Calculations on substitutional Ta on one Al site 5.7 Å below the Al-terminated NiAl(100) surface with rev-vdW-DF2 yield a height of the tantalum atom over the uppermost atoms of the pristine surface of -5.69 Å, a Ta displacement from the ideal lattice site of 0.04 Å, a Ta–Ni NN distance of 2.52 Å, a Ta–Al NN distance of 2.91 Å, an atoms-in-molecules (AIM) charge of tantalum of 0.99 e and a maximum displacement of the host atoms of 0.09 Å.

Calculations on substitutional Ta at the Al site 2.1 Å below the Al/Ru-terminated RuAl(110) surface with rev-vdW-DF2 yield a height of the tantalum atom over the uppermost atoms of the pristine surface of -2.05 Å, a Ta displacement from the ideal lattice site of 0.07 Å, a Ta–Ru NN distance of 2.61 Å, a Ta–Al NN distance of 2.99 Å, an atoms-in-molecules (AIM) charge of tantalum of 1.25 e and a maximum displacement of the host atoms of 0.09 Å.